First-principles data

When the gas-phase dissociative ionization e⁻ + nPrCHO → nPr⁺ (rearranged) + HCO + 2 e⁻ (parent molecule: butanal) is calculated with CCSD(T)//ωB97X-D3(BJ), the thermochemical threshold energy at 0 K is 10.81 eV. When the gas-phase ion-pair formation e⁻ + WCl5(SMe2) → WCl5⁻ + Me2S⁺ + e⁻ is calculated with PBE0-D3(BJ)//ωB97X-D3(BJ) (remark: not checked against measurements), the thermochemical threshold energy at 0 K is 6.17 eV. When the gas-phase ion-pair formation e⁻ + IrOF → IrF⁺ + O⁻ + e⁻ is calculated with PBE0-D3(BJ)//ωB97X-D3(BJ) (remark: not checked against measurements; includes a large, rough spin-orbit shift), the thermochemical threshold energy at 0 K is 13.60 eV. We ran r2SCAN-D4//ωB97X-D3(BJ) on the F-loss channel forming Ti(OH)⁻ in DEA to gaseous TiF(OH) (remark: not checked against measurements) and found that its thermochemical threshold energy at 0 K is 6.02 eV. We ran PBE0-D3(BJ)//ωB97X-D3(BJ) on the gas-phase dissociative electron attachment e⁻ + pyridazine → C4H3N2 (SMILES [c]1ccnnc1) + H⁻ (remark: not checked against measurements) and found that its thermochemical threshold energy at 0 K is 4.02 eV. We ran ωB97M-V//ωB97X-D3(BJ) on the gas-phase dissociative electron attachment e⁻ + GeH3Ph → GeH2Ph⁻ + H (remark: not checked against measurements) and found that its thermochemical threshold energy at 0 K is 1.74 eV. We ran r2SCAN-D4//ωB97X-D3(BJ) on the gas-phase dissociative electron attachment e⁻ + ZnEt(NMe2) → ZnEt⁻ + NMe2 (remark: not checked against measurements) and found that its thermochemical threshold energy at 0 K is 2.00 eV. When the gas-phase ion-pair formation e⁻ + VEtCl3 → VEtCl2⁺ + Cl⁻ + e⁻ is calculated with PBE0-D3(BJ)//ωB97X-D3(BJ) (remark: not checked against measurements), the thermochemical threshold energy at 0 K is 7.96 eV. We ran ωB97M-V//ωB97X-D3(BJ) on the gas-phase ion-pair formation e⁻ + In(OEt) → In⁺ + OEt⁻ + e⁻ (remark: not checked against measurements) and found that its thermochemical threshold energy at 0 K is 7.54 eV. We ran CCSD(T)//ωB97X-D3(BJ) on the gas-phase ion-pair formation e⁻ + InH2(NHMe) → InH2⁻ + NHMe⁺ (rearranged) + e⁻ (remark: not checked against measurements) and found that its thermochemical threshold energy at 0 K is 7.58 eV. When the gas-phase dissociative electron attachment e⁻ + GaH3(PMe3) → GaH3⁻ + PMe3 is calculated with PBE0-D3(BJ)//ωB97X-D3(BJ) (remark: not checked against measurements), the thermochemical threshold energy at 0 K is 0.75 eV. We ran PBE0-D3(BJ)//ωB97X-D3(BJ) on the gas-phase dissociative electron attachment e⁻ + MoO2Cl2 → MoO2Cl + Cl⁻ (remark: not checked against measurements) and found that its thermochemical threshold energy at 0 K is 0.69 eV.